Zr2Ta2C3 (C2/m) by r²SCAN -> average nearest-neighbor distance at the 4-coordinate Zr site 2.304 Å